DFT results

bare W(110), reaction [C6H6N]* + WF6 → F* + [C6H6N]WF5* at a full inhibitor layer of aniline (bound by aniline → C6H6N* + ½ H2; 2.7 per nm²), 1.48 nm² cell, gas at 10 Pa
functional: transition-state theory on rev-vdW-DF2//r2SCAN+rVV10
remark: not checked against measurements; from a constrained structure, not a true saddle; with estimated vibrations
log10 of the reverse rate constant in s⁻¹ (400 °C): 5.6

amorphous HfO₂ with 6.7 OH/nm², reaction O-H* + GaMe3 → O-GaMe2* + CH4 (GaMe3 = trimethylgallium) at a full inhibitor layer of aniline (bound by aniline + OH* → C6H6N* + H2O; 4.2 per nm²), A = 1.19 nm² per cell
functional: ωB97M-V//r2SCAN+rVV10
remark: not checked against measurements; one patch of a glass that a learned potential made
transition-state energy (relative to the separated reactants): 0.70 eV
activation barrier (from the adsorbed state): 1.33 eV
shift of the transition-state energy by the inhibitor (inhibited less uninhibited surface, each at its best site): 1.08 eV
reaction energy (from the separated reactants to the adsorbed products): -1.36 eV
reaction energy (from the separated reactants to the separated products): -1.20 eV

amorphous InGaZnO4 with 6.9 OH per nm², reaction Ru(dmbd)(CO)3 → RuC9H10O3* (in which its C bonds to the surface's O; Ru(dmbd)(CO)3 = tricarbonyl(2,3-dimethylbutadiene)ruthenium), 1.16 nm² cell, gas at 10 Pa
functional: transition-state theory on rev-vdW-DF2//r2SCAN+rVV10
remark: this method missed its lab check on sticking probabilities; one patch of a glass that a learned potential made; the slab has a lower form; with estimated vibrations
Arrhenius activation energy of the reaction from the adsorbed state (250 °C): 0.88 eV
log10 of the rate constant of the reaction from the adsorbed state in s⁻¹ (250 °C): 3.2
log10 of the reverse rate constant in s⁻¹ (250 °C): 6.7
log10 of the forward rate per site in s⁻¹, ignoring the reverse reaction (250 °C): -4.7

Cl/NH-terminated β-Si₃N₄(0001) (6.0 Cl nm⁻², 6.0 NH nm⁻²), bis(cyclopentadienyl)ruthenium adsorbed, lateral cell area 1.50 nm², under 10 Pa of gas
functional: transition-state theory on rev-vdW-DF2//r2SCAN+rVV10
remark: not checked against measurements
log10 of the equilibrium fractional coverage by the intact molecule, ignoring reactions (250 °C): -9.3

bare Cu(111), RuO4 adsorbed on a full inhibitor layer of isopropanol (bound by iPrOH → C3H7O* + ½ H2; 3.4 per nm²), less one molecule per cell,, 1.48 nm² cell, gas at 10 Pa
functional: transition-state theory on r2SCAN+rVV10
remark: not checked against measurements; the inhibitors move aside, over an unknown barrier; with estimated vibrations
log10 of the equilibrium fractional coverage by the intact molecule, ignoring reactions (250 °C): 0.0

model ruthenium native oxide, disordered RuO₂ on Ru(0001), OH density 3.8 per nm², reaction AlMe3 → AlMe2* + Me* (AlMe3 = trimethylaluminium), A = 1.57 nm² per cell
functional: RPBE//r2SCAN+rVV10
remark: not checked against measurements; its electronic state is in doubt; one patch of a glass that a learned potential made
reaction energy (from the separated reactants to the adsorbed products): -0.41 eV

bare Ru(0001), reaction TiBr4 → TiBr4* (between the inhibitors) at a full inhibitor layer of (dimethylamino)trimethylsilane (bound by SiMe3(NMe2) → SiC5H14N* + ½ H2; 1.9 per nm²), 1.57 nm² cell
functional: rev-vdW-DF2//r2SCAN+rVV10
remark: not checked against measurements; the adsorbed precursor is ionized, so this holds only at about one per cell; the inhibitors move aside, over an unknown barrier; the top may be a constrained point on the way into the layer
activation barrier (from the adsorbed state): 0.10 eV

bare CoSi2(111), ending in a Si-Co-Si trilayer, reaction MoCl5 → MoCl4* + Cl*, 1.10 nm² cell, gas at 10 Pa
functional: transition-state theory on optB88-vdW//r2SCAN+rVV10
remark: r2SCAN+rVV10 missed its lab check on sticking probabilities; a lower, reacted state exists
Arrhenius activation energy of the reaction from the adsorbed state (250 °C): 0.05 eV
log10 of the rate constant of the reaction from the adsorbed state in s⁻¹ (250 °C): 12.0
log10 of the reverse rate constant in s⁻¹ (250 °C): 9.9
log10 of the forward rate per site in s⁻¹, ignoring the reverse reaction (250 °C): 4.1

clean Rh(111), MoO2Cl2 adsorbed on a full inhibitor layer of butanethiol (bound by BuSH → C4H9S* + ½ H2; 7.0 per nm²), less one molecule per cell,, A = 0.99 nm² per cell
functional: r2SCAN+rVV10
remark: r2SCAN+rVV10's magnetism here may be an artefact; the reference layer relaxed to a lower form
shortest distance from the molecule's O to an inhibitor's H: 2.47 Å
height of the precursor's Mo above the undisturbed layer's top heavy atom: 1.8 Å
net Bader charge of the adsorbed molecule: -0.33 e

amorphous MoO₃ with 4.1 OH/nm² (model of the native oxide on Mo), reaction O-H* + Ru(tmm)(CO)3 → O-Ru(CO)3(tmm·H)* (Ru(tmm)(CO)3 = tricarbonyl(trimethylenemethane)ruthenium) at a full inhibitor layer of bis(dimethylamino)dimethylsilane (bound by SiMe2(NMe2)2 + H* → SiC4H12N* + C2H7N; 2.0 per nm²), A = 1.46 nm² per cell
functional: r2SCAN+rVV10
remark: not checked against measurements; a structure isn't fully relaxed; from a constrained structure, not a true saddle; one patch of a glass that a learned potential made
transition-state energy (relative to the separated reactants): 1.03 eV
activation barrier (from the adsorbed state): 1.59 eV
shift of the transition-state energy by the inhibitor (inhibited less uninhibited surface, each at its best site): 0.97 eV

clean Mo(110), reaction Ru(tmm)(CO)3 → Ru(tmm)(CO)2* + CO* (Ru(tmm)(CO)3 = tricarbonyl(trimethylenemethane)ruthenium) at a full inhibitor layer of acetylacetone (enol) (bound by Hacac → C5H7O2* + ½ H2; 3.3 per nm²), less one molecule per cell,, lateral cell area 1.54 nm², under 10 Pa of gas
functional: transition-state theory on r2SCAN+rVV10
remark: not checked against measurements; from a constrained structure, not a true saddle; the product can fall back, so it assumes a further step that takes 1 s; the top may be a constrained point on the way into the layer; the top may be too high; with estimated vibrations
log10 of the net rate per site in s⁻¹, ignoring competing reactions (150 °C): -0.5
log10 of the net rate per site in s⁻¹, ignoring competing reactions (250 °C): -1.0
log10 of the net rate per site in s⁻¹, ignoring competing reactions (350 °C): -2.8

bare TiN(100), reaction Ru(EtCp)(NC4H4) → Ru(EtCp)* + NC4H4* (Ru(EtCp)(NC4H4) = (ethylcyclopentadienyl)(pyrrolyl)ruthenium) at a full inhibitor layer of acetic acid (bound by AcOH → C2H3O2* + ½ H2; 5.6 per nm²), 1.78 nm² cell, gas at 10 Pa
functional: transition-state theory on rev-vdW-DF2//r2SCAN+rVV10
remark: not checked against measurements; a surface atom is drawn up, over an unknown barrier; from a constrained structure, not a true saddle; its electronic state is in doubt; the inhibitors move aside, over an unknown barrier; with estimated vibrations
log10 of the rate constant of the reaction from the adsorbed state in s⁻¹ (250 °C): -45.7

clean Pt(111), reaction HfCp(NMe2)3 → Hf(NMe2)3* + C5H5* (HfCp(NMe2)3 = (cyclopentadienyl)tris(dimethylamido)hafnium), lateral cell area 1.07 nm², under 10 Pa of gas
functional: transition-state theory on rev-vdW-DF2//r2SCAN+rVV10
remark: this method missed its lab check on sticking probabilities; a lower path may exist; crowded by its periodic images; its electronic state is in doubt; with estimated vibrations
log10 of the net rate per site in s⁻¹, ignoring competing reactions (150 °C): 0.6
log10 of the net rate per site in s⁻¹, ignoring competing reactions (250 °C): 3.1
log10 of the net rate per site in s⁻¹, ignoring competing reactions (350 °C): 4.0
log10 of the net rate per site in s⁻¹, ignoring competing reactions (450 °C): 3.8

(2×1)-reconstructed Si₀.₅Ge₀.₅(100) with each dimer atom capped by one H, reaction Ge-H* + MoF6 → Ge-F* + MoHF5, lateral cell area 1.22 nm², under 10 Pa of gas
functional: transition-state theory on r2SCAN+rVV10
remark: this method missed its lab check on sticking probabilities; a higher saddle may lie on the way; an electron probably moves on adsorption; one random arrangement of the alloy; the path was followed in a higher electronic state; with estimated vibrations
log10 of the net rate per site in s⁻¹, ignoring competing reactions (150 °C): -6.1
log10 of the net rate per site in s⁻¹, ignoring competing reactions (250 °C): -4.2
log10 of the net rate per site in s⁻¹, ignoring competing reactions (350 °C): -3.2
log10 of the net rate per site in s⁻¹, ignoring competing reactions (450 °C): -2.7

amorphous Al₂O₃ with 7.2 OH/nm², reaction O-H* + GaCl3 → O-GaCl2* + HCl at a full inhibitor layer of aniline (bound by aniline + OH* → C6H6N* + H2O; 4.5 per nm²), lateral cell area 1.11 nm², under 10 Pa of gas
functional: transition-state theory on ωB97M-V//r2SCAN+rVV10
remark: not checked against measurements; from a constrained structure, not a true saddle; one patch of a glass that a learned potential made; the slab has a lower form; the top may be a constrained point on the way into the layer; with estimated vibrations
log10 of the net rate per site in s⁻¹, ignoring competing reactions (150 °C): -10.9
log10 of the net rate per site in s⁻¹, ignoring competing reactions (250 °C): -9.3
log10 of the net rate per site in s⁻¹, ignoring competing reactions (350 °C): -8.1

bare C54-TiSi2(001), reaction C4H9S* → C4H8 + SH* at a full inhibitor layer of butanethiol (bound by BuSH → C4H9S* + H*; 5.1 per nm²), 1.57 nm² cell
functional: transition-state theory on rev-vdW-DF2//r2SCAN+rVV10
remark: r2SCAN+rVV10 missed its lab check on layers' densities and losses; the loss may only thin the layer; the slab has a lower form; with estimated vibrations
log10 of the net rate per site in s⁻¹, ignoring competing reactions (150 °C): -4.5
log10 of the net rate per site in s⁻¹, ignoring competing reactions (250 °C): -1.1
log10 of the net rate per site in s⁻¹, ignoring competing reactions (350 °C): 1.3
log10 of the net rate per site in s⁻¹, ignoring competing reactions (450 °C): 3.0

Si(100)-(2×1), with one H on each dimer atom, reaction Si-H* + Hf(OiPr)4 → Si-Hf(OiPr)3* + iPrOH (Hf(OiPr)4 = tetraisopropoxohafnium), 2.36 nm² cell
functional: r2SCAN+rVV10
H-O distance at the transition state (a bond that the reaction forms): 1.12 Å
Hf-Si distance at the transition state (a bond that the reaction forms): 3.66 Å
Si-H distance at the transition state (a bond that the reaction breaks): 1.94 Å
lower bound on the transition state's imaginary frequency: 136 cm-1

amorphous SiO₂ with 4.1 OH/nm², reaction [C6H6O3P]* + Ru(tmm)(CO)3 → [C6H6O3P]Ru(tmm)(CO)2* + CO (Ru(tmm)(CO)3 = tricarbonyl(trimethylenemethane)ruthenium) at a full inhibitor layer of phenylphosphonic acid (bound by PhPO3H2 + OH* → PC6H6O3* + H2O; 3.4 per nm²), lateral cell area 1.45 nm², under 10 Pa of gas
functional: transition-state theory on optB88-vdW//r2SCAN+rVV10
remark: not checked against measurements; an unconfirmed saddle; one patch of a glass that a learned potential made; the slab has a lower form; with estimated vibrations
Arrhenius activation energy of the reaction from the adsorbed state (250 °C): 1.70 eV
log10 of the rate constant of the reaction from the adsorbed state in s⁻¹ (250 °C): -4.5
log10 of the reverse rate constant in s⁻¹ (250 °C): 9.5
log10 of the reaction probability per collision (250 °C): -16.0

bare NiSi(010), in the setting Pnma, whose b is the shortest axis, reaction Hf(NMe2)4 → C8H23HfN4* + H* (by C-H scission; Hf(NMe2)4 = tetrakis(dimethylamido)hafnium), 1.13 nm² cell, gas at 10 Pa
functional: transition-state theory on r2SCAN+rVV10
remark: this method missed its lab check on sticking probabilities; assumes that the H is carried off; crowded by its periodic images; the slab has a lower form; with estimated vibrations
log10 of the net rate per site in s⁻¹, ignoring competing reactions (150 °C): -0.7
log10 of the net rate per site in s⁻¹, ignoring competing reactions (250 °C): 1.8
log10 of the net rate per site in s⁻¹, ignoring competing reactions (350 °C): 3.4
log10 of the net rate per site in s⁻¹, ignoring competing reactions (450 °C): 3.9

OH-covered wurtzite CoO(0001) (5.7 bridging OH/nm²) as a model for the native oxide on Co, reaction O-H* + Hf(NMe2)4 → O-Hf(NMe2)3* + HNMe2 (Hf(NMe2)4 = tetrakis(dimethylamido)hafnium) at a full inhibitor layer of bis(dimethylamino)dimethylsilane (bound by SiMe2(NMe2)2 + H* → SiC4H12N* + C2H7N; 2.8 per nm²), lateral cell area 1.40 nm², under 10 Pa of gas
functional: transition-state theory on rev-vdW-DF2//r2SCAN+rVV10
remark: not checked against measurements; from a constrained structure, not a true saddle; the final products' energy is unknown; this method nearly closes the oxide's gap; with estimated vibrations
log10 of the net rate per site in s⁻¹, ignoring competing reactions (150 °C): -68.8
log10 of the net rate per site in s⁻¹, ignoring competing reactions (250 °C): -56.7
log10 of the net rate per site in s⁻¹, ignoring competing reactions (350 °C): -48.4

H-terminated Ge(100)-(2×1), one H per surface dimer atom, reaction Ge-H* + SnCl4 → Ge-SnCl3* + HCl, lateral cell area 1.28 nm², under 10 Pa of gas
functional: transition-state theory on optB88-vdW//r2SCAN+rVV10
remark: r2SCAN+rVV10 missed its lab check on sticking probabilities; an approximate top, which may be no true saddle
log10 of the rate constant of the reaction from the adsorbed state in s⁻¹ (250 °C): 4.2

AlN(0001) with every outermost Al atom capped by NH₂ or NH₃ in a 3:1 ratio, after MoOF₄ reacts at N-H* to give N-MoOF₃* and HF, reaction MoOF3* + H2 → MoHOF2* + HF, A = 1.00 nm² per cell
functional: r2SCAN+rVV10
remark: the polar slab has an unscreened field; the precursor's own reaction is doubtful; the reference surface relaxed to a lower form
Bader charge of the reacting Mo atom at the transition state: 2.60 e
Bader charge of the reacting F atom at the transition state: -0.75 e

hydroxyl-covered wurtzite ZnO(0001) (bridging OH coverage 5.6 nm⁻²), reaction O-H* + Ru(EtCp)2 → O-Ru(EtCp)* + EtCpH (Ru(EtCp)2 = bis(ethylcyclopentadienyl)ruthenium), lateral cell area 1.08 nm², under 10 Pa of gas
functional: transition-state theory on rev-vdW-DF2//r2SCAN+rVV10
remark: this method missed its lab check on sticking probabilities; a higher saddle may lie on the way; the polar slab has an unscreened field
Arrhenius activation energy of the reaction from the adsorbed state (250 °C): 1.72 eV
log10 of the rate constant of the reaction from the adsorbed state in s⁻¹ (250 °C): -4.1
log10 of the reverse rate constant in s⁻¹ (250 °C): 9.4
log10 of the reaction probability per collision (250 °C): -14.6

bare cubic TaN(100), distorted, reaction Ru(acac)3 → C15H20O6Ru* + H* (by C-H scission, on the surface's metal atoms; Ru(acac)3 = tris(acetylacetonato)ruthenium), 1.54 nm² cell
functional: r2SCAN+rVV10
remark: not checked against measurements; a structure isn't fully relaxed; the ideal slab's distortion is peculiar to this cell
reaction energy (from the separated reactants to the adsorbed products): -6.52 eV